crystal  symmetry  functional  result
niobium silicide (Nb10Si7)  P-31m  PBEsol  mean density of states in a window of roughly ±0.4 eV centred on E_F 0.496 states/eV per atom
Mn-Pt-Pd compound MnPt4Pd3  I4/mmm  vdW-DF-C09  mean density of states in a window of roughly ±0.4 eV centred on E_F 1.216 states/eV per atom; spin polarization around the Fermi energy 16.09 %; highest spin moment of any atom 3.823 Bohr magnetons